Computed values

harmonic transition-state theory on RPBE//rev-vdW-DF2 gives surface decomposition of SiClOH* to SiOH* + Cl* on the Si termination of tetragonal-phase MoSi2(112) (remark: the surface itself rearranges; a lower minimum than the products' lies just after the saddle) a log10(k_rev/s⁻¹) at 300 °C, per site at unit coverages of 7.1.
harmonic transition-state theory on optB88-vdW//rev-vdW-DF2 predicts that the surface reaction MoOI2_ads → MoI2_ads + O_ads on single-crystal Mo(321) (remark: the same calculation in rev-vdW-DF2 missed its lab check on barriers; the barrier may be far too high, as the path may not begin at the reactant's lowest pose) has a log10(k_rev/s⁻¹) at 300 °C, per site at unit coverages of 5.7.
harmonic transition-state theory on rev-vdW-DF2 predicts that *Co(PF3)4 → *Co(PF3)3 + *PF3 on the Si-terminated (111) facet of CoSi2 (remark: this method missed its lab check on barriers; the saddle is mainly another motion than the bond's breaking) has a log10(k_rev/s⁻¹) at 300 °C, per site at unit coverages of -8.6.
harmonic transition-state theory on optB88-vdW//rev-vdW-DF2 gives the reaction RuO(cymene)* → Ru(cymene)* + O* on Ru(10-15) (cymene: p-cymene) (remark: the same calculation in rev-vdW-DF2 missed its lab check on barriers; the barrier may be far too high, as the path may not begin at the reactant's lowest pose) a log10(k_rev/s⁻¹) at 300 °C, per site at unit coverages of 3.9.
harmonic transition-state theory on RPBE//rev-vdW-DF2 predicts that W(CH3)Br4(ads) → WBr4(ads) + CH3(ads) on W(110) (remark: the saddle has no imaginary mode on a rigid slab; a reactant or product has no intact minimum; further bonds break past the saddle) has a log10(k_rev/s⁻¹) at 300 °C, per site at unit coverages of 5.9.
harmonic transition-state theory on RPBE//rev-vdW-DF2 predicts that the reaction AlCl3* + CuI* → AlCl3I* + Cu* on Al-terminated θ-CuAl2(001) (remark: the surface itself rearranges) has a log10(k_rev/s⁻¹) at 300 °C, per site at unit coverages of 9.4.
harmonic transition-state theory on optB88-vdW//rev-vdW-DF2 gives the reaction of adsorbed TiF4 with adsorbed AlH2 to give adsorbed AlH2F and adsorbed TiF3 on Al-terminated γ-TiAl(110) (remark: the same calculation in rev-vdW-DF2 missed its lab check on barriers; a bond is so stretched that an adsorbate may be little more than its pieces) a log10(k_rev/s⁻¹) at 300 °C, per site at unit coverages of 10.6.
harmonic transition-state theory on RPBE//rev-vdW-DF2 gives the C54-TiSi2(111) surface step SiH2Cl2(a) → SiH2Cl(a) + Cl(a) (Si-terminated, 3.7 N(CH3)2/nm² preadsorbed) (1.36 nm² of surface per periodic cell) (remark: the layer rearranges into a higher form than its reference, and a lower one may exist) a log10(k_rev/s⁻¹) at 300 °C, per site at unit coverages of 0.4 and a log₁₀ of the reaction probability per gas-surface collision at 300 °C, without blocking by the layer of -21.8.
harmonic transition-state theory on rev-vdW-DF2 predicts that the surface reaction BHF2_ads → BF2_ads + H_ads on single-crystal Ir(111) (remark: this method missed its lab check on barriers; no saddle was found on the path; a reactant or product has no intact minimum) has a log10(k_rev/s⁻¹) at 300 °C, per site at unit coverages of 3.8.
harmonic transition-state theory on rev-vdW-DF2 gives NH3* + O* → NH2* + OH* on Rh(111) (remark: this method missed its lab check on barriers) a log10(k_rev/s⁻¹) at 300 °C, per site at unit coverages of 7.9.
harmonic transition-state theory on r²SCAN+rVV10//rev-vdW-DF2 predicts that the elementary step *NbBr → *Nb + *Br on the Si-terminated (10-12) surface of NbSi2 (remark: the same calculation in rev-vdW-DF2 missed its lab check on barriers; the surface itself rearranges) has a log10(k_rev/s⁻¹) at 300 °C, per site at unit coverages of 8.0.
harmonic transition-state theory on RPBE//rev-vdW-DF2 gives the decomposition RhH(PF3)4* → Rh(PF3)4* + H* over MnP-structured RhSi (011), Si termination, axes b < a < c a log10(k_rev/s⁻¹) at 300 °C, per site at unit coverages of 11.1 and a reactive sticking coefficient at 300 °C (log10) of -15.0.
harmonic transition-state theory on optB88-vdW//rev-vdW-DF2 gives the reaction Al(iPr-amd)I* → AlI* + iPr-amd* on Al/Ni-terminated NiAl(110) (iPr-amd: N,N'-diisopropylacetamidinate) (remark: the same calculation in rev-vdW-DF2 missed its lab check on barriers; the saddle has no imaginary mode on a rigid slab; the barrier may be far too high, as the path may not begin at the reactant's lowest pose; DFT didn't follow the whole path) a log10(k_rev/s⁻¹) at 300 °C, per site at unit coverages of 9.6.
harmonic transition-state theory on r²SCAN+rVV10//rev-vdW-DF2 predicts that the dissociation step *Ti(NH2)(HI)I3 → *Ti(NH2)I3 + *HI on the (100) facet of TiN terminated by both N and Ti (remark: the same calculation in rev-vdW-DF2 missed its lab check on barriers; the path may rise further; only an estimate, as no saddle converged) has a log10(k_rev/s⁻¹) at 300 °C, per site at unit coverages of 1.5.
harmonic transition-state theory on optB88-vdW//rev-vdW-DF2 gives Al(N(CH3)2)Br* decomposition to AlBr* and N(CH3)2* on the Al termination of Al3Ta(110) (remark: the same calculation in rev-vdW-DF2 missed its lab check on barriers; the surface itself rearranges) a log10(k_rev/s⁻¹) at 300 °C, per site at unit coverages of 8.9.
harmonic transition-state theory on r²SCAN+rVV10//rev-vdW-DF2 predicts that bond scission in SiBrI2* yielding SiI2* + Br* on Si-terminated TiSi(210) (axes chosen so that b < c < a) (remark: the same calculation in rev-vdW-DF2 missed its lab check on barriers; a bond is so stretched that an adsorbate may be little more than its pieces; no saddle was found on the path) has a log10(k_rev/s⁻¹) at 300 °C, per site at unit coverages of 10.4.
harmonic transition-state theory on optB88-vdW//rev-vdW-DF2 predicts that the fragmentation of surface-bound Mo(HI)(NH) into surface-bound Mo(NH) and HI on the (001) face of beta-Mo2N terminated by molybdenum and nitrogen (remark: the same calculation in rev-vdW-DF2 missed its lab check on barriers; the program warned about an electronic state) has a log10(k_rev/s⁻¹) at 300 °C, per site at unit coverages of 10.7.
harmonic transition-state theory on rev-vdW-DF2 predicts that the reaction Co(CH3)Cl* + H* → CoCl* + CH4* on the Al/Co-terminated CoAl(110) surface (remark: this method missed its lab check on barriers; the program warned about an electronic state; the saddle is only one stage's, and another may be higher; DFT didn't follow the whole path) has a log10(k_rev/s⁻¹) at 300 °C, per site at unit coverages of 5.0.
harmonic transition-state theory on RPBE//rev-vdW-DF2 gives Al(C2H5)3F* + IrF5* -> Al(C2H5)2F* + Ir(C2H5)F5* on Al/Ir-terminated IrAl (110) (remark: a lower path, on which other bonds change too, may exist; only an estimate, as no saddle converged; further bonds break past the saddle) a log10(k_rev/s⁻¹) at 300 °C, per site at unit coverages of -12.1.
harmonic transition-state theory on RPBE//rev-vdW-DF2 predicts that SiF3I* dissociation to SiF3* + I* on Si-terminated IrSi(011) (cell axes ordered b < a < c) has a log10(k_rev/s⁻¹) at 300 °C, per site at unit coverages of -6.9 and a reactive sticking coefficient at 300 °C (log10) of -13.0.
harmonic transition-state theory on RPBE//rev-vdW-DF2 predicts that the surface reaction SiH3I_ads → SiH2I_ads + H_ads on single-crystal Cu(111) has a log10(k_rev/s⁻¹) at 300 °C, per site at unit coverages of 6.6 and a reactive sticking coefficient at 300 °C (log10) of -6.5.
harmonic transition-state theory on r²SCAN+rVV10//rev-vdW-DF2 gives the dissociation of adsorbed NO into N and O adatoms on Si-terminated PtSi(011) (lattice constants b < a < c) (remark: the same calculation in rev-vdW-DF2 missed its lab check on barriers; the surface itself rearranges) a log10(k_rev/s⁻¹) at 300 °C, per site at unit coverages of -7.7.
harmonic transition-state theory on RPBE//rev-vdW-DF2 gives the reaction Al(Me-amd)(CH3)2* → Al(Me-amd)(CH3)* + CH3* on Co(0001) (Me-amd: N,N'-dimethylacetamidinate) (remark: an earlier saddle may be higher; only an estimate, as no saddle converged) a log10(k_rev/s⁻¹) at 300 °C, per site at unit coverages of -0.5 and a reactive sticking coefficient at 300 °C (log10) of -21.6.